DFT results

We ran r2SCAN+U on manganese hexafluorosilicate (R-3) and found that its mean Bader charge (Mn) is 1.71 e, its mean Bader charge (Si) is 3.42 e and its mean Bader charge (F) is -0.86 e.

We ran r²SCAN on yttrium nickel rhodium arsenide (Y2NiRh3As4) (P-4m2) and found that its net moment is 0.0 μB per atom.

When VPd3Pt4 (I4/mmm) is calculated with r²SCAN, the states at the Fermi level per eV per atom of its element (V 3d) is 1.45, the states at the Fermi level per eV per atom of its element (Pd 4d) is 1.23 and the states at the Fermi level per eV per atom of its element (Pt 5d) is 1.04.

When Ag6SbAsS6 (R3) is calculated with r²SCAN, the mean Bader basin volume (Ag) is 21.0 Å³, the mean Bader basin volume (Sb) is 25.1 Å³, the mean Bader basin volume (As) is 20.5 Å³ and the mean Bader basin volume (S) is 23.5 Å³.

When intermetallic ZrTi12Sn3 (Pmmm) is calculated with r²SCAN, the net moment is 0.0 μB per atom.

We ran r²SCAN on intermetallic Mg2CuSn (P21/m) and found that its states at the Fermi level is 0.27 per eV per atom.

We ran r²SCAN on intermetallic MgAu4ZnAl2 (R-3m) and found that its permittivity at 633 nm (ε1) is -22 and its permittivity at 633 nm (ε2) is 25.

When yttrium iron rhodium boride (Y2Fe3Rh2B4) (Fmmm) is calculated with r²SCAN, the energy of formation is -0.5 eV per atom.

We ran HSE on strontium yttrium sulfide (SrY2S4) (Fd-3m) and found that its computed least direct gap is 3.61 eV and its computed band gap with spin-orbit coupling is 3.51 eV. In experiments on SrY2S4 (orthorhombic, Pnma), the band gap is 3.1 eV.

We ran HSE on BiNi2SbO6 (R3) and found that its computed least direct gap is 3.75 eV and its computed band gap with spin-orbit coupling is 3.38 eV.

We ran r2SCAN+U on RaCuTe2O7 (Ama2) and found that its energy above hull is 0.0 meV/atom, its density is 6.82 g/cm³ and its formation energy with spin-orbit coupling is -1.592 eV/atom.

When FePd4CuGa2 (P4/mmm) is calculated with r²SCAN, the volume is 14 Å³ per atom.

We ran r²SCAN on intermetallic CaHf2Pd9 (P4/mmm) and found that its states at the Fermi level per eV per atom of its element (Ca 3d) is 0.21, its states at the Fermi level per eV per atom of its element (Hf 5d) is 0.35 and its states at the Fermi level per eV per atom of its element (Pd 4d) is 0.093.

We ran r2SCAN+rVV10 on rubidium potassium copper arsenide (RbKCuAs) (P21/m) and found that its distance to the next valence band is 0.26 eV.

We ran r²SCAN on intermetallic CoRh2Al8 (Immm) and found that its plasma frequency is 3.65 eV, its rms Fermi velocity is 5.34 ×10⁵ m/s, its resistivity times mean free path is 21.8 ×10⁻¹⁶ Ω m², its lowest plasma frequency is 3.16 eV, its highest plasma frequency is 4.27 eV and its resistivity times mean free path along best axis is 17.2 ×10⁻¹⁶ Ω m².

When barium strontium platinum germanide (BaSrPtGe) (R3m) is calculated with r2SCAN+rVV10, the interband ε2 (3 eV) is 4.1 and the interband ε2 (5 eV) is 4.2.

We ran r²SCAN on intermetallic Cu5AuGa2 (I4/mmm) and found that its energy of formation is -0.1 eV per atom.

We ran r²SCAN on hafnium platinum aluminum silicide (Hf3PtAl3Si2) (P-62m) and found that its interband ε2 (3 eV) is 17 and its interband ε2 (5 eV) is 11.

When calcium nickel gallium arsenide (Ca2Ni3GaAs4) (P-4m2) is calculated with r²SCAN, the mean Bader basin volume (Ca) is 13.3 Å³, the mean Bader basin volume (Ni) is 14.3 Å³, the mean Bader basin volume (Ga) is 15.6 Å³ and the mean Bader basin volume (As) is 21.4 Å³.

We ran r²SCAN on Ca5LaGa6 (Cmmm) and found that its nearest neighbours (Ca–Ga) is 3.13 Å and its nearest neighbours (La–Ga) is 3.20 Å.

When C8H10Cl3PTi (P-1) is calculated with r2SCAN+rVV10, the electrons per atom (filled shells, Ti 3d) is 2.5, the electrons per atom (filled shells, C 2p) is 3.2, the electrons per atom (filled shells, P 3p) is 3.0, the electrons per atom (filled shells, H 1s) is 0.7, the band centre from the valence band top (filled shells, H 1s) is -4.74 eV and the electrons per atom (filled shells, Cl 3p) is 5.4.

We ran r2SCAN+U on Li3MnSbO6 (C2) and found that its nearest neighbours (Mn–O) is 1.90 Å, its nearest neighbours (Sb–O) is 1.97 Å and its nearest neighbours (Li–O) is 2.03 Å.

When K3BS3 (P21/c) is calculated with r2SCAN+rVV10, the nearest neighbours (B–S) is 1.83 Å, the nearest neighbours (K–B) is 3.03 Å and the nearest neighbours (K–S) is 3.13 Å.

We ran r²SCAN on cesium lithium iridium hydride (Cs2LiIrH6) (P-3m1) and found that its mean electron mass is 0.82 electron masses.

When lanthanum iridium palladium phosphide (La2IrPdP2) (P-6m2) is calculated with r²SCAN, the elastic constant (C11) is 205 GPa, the elastic constant (C12) is 127 GPa, the elastic constant (C13) is 69.8 GPa, the elastic constant (C33) is 164 GPa and the elastic constant (C44) is 40.8 GPa.

We ran r²SCAN on intermetallic Ba2In4GaAl3 (P-4m2) and found that its electrons per atom (filled shells, Ba 5p) is 5.9, its band centre from the Fermi level (filled shells, Ba 5p) is -14.00 eV, its electrons per atom (filled shells, In 5s) is 1.1, its band centre from the Fermi level (filled shells, In 5s) is -5.92 eV, its electrons per atom (filled shells, In 5p) is 2.3 and its band centre from the Fermi level (filled shells, In 5p) is -2.95 eV.

We ran r²SCAN on intermetallic Zr4MoZn3 (P4/mmm) and found that its mean Bader basin volume (Zr) is 16.4 Å³, its mean Bader basin volume (Mo) is 22.6 Å³ and its mean Bader basin volume (Zn) is 20.0 Å³.

We ran r²SCAN on radium americium tin oxide (Ra2AmSnO6) (Fm-3m) and found that its nearest neighbours (Sn–O) is 2.09 Å, its nearest neighbours (Am–O) is 2.22 Å and its nearest neighbours (Ra–O) is 3.04 Å.

When KSb2O4H2Te2 (R-3) is calculated with r²SCAN, the mean electron mass is 0.67 electron masses.

When molybdenum platinum germanide (Mo6PtGe) (Pm-3) is calculated with r²SCAN, the absorption of a small sphere in water (400 to 700 nm) is 8.2 μm²/μm³ and the absorption of a small sphere in water (700 to 1350 nm) is 2.8 μm²/μm³.

We ran r2SCAN+rVV10 on rubidium terbium scandium selenide (Rb3TbSc2Se6) (C2/m) and found that its nearest neighbours (Sc–Se) is 2.75 Å, its nearest neighbours (Tb–Se) is 2.86 Å and its nearest neighbours (Rb–Se) is 3.32 Å.

We ran r²SCAN on lithium uranium sulfide (Li4US4) (C2/m) and found that its electron density of states mass is 8.7 m_e, its effective density of conduction states at 300 K is 6.5e+20 per cm³, its distance to the next conduction band of its spin is 0.10 eV, its hole mass is 2.0 m_e, its hole density of states mass is 6.1 m_e and its effective density of valence states at 300 K is 3.7e+20 per cm³.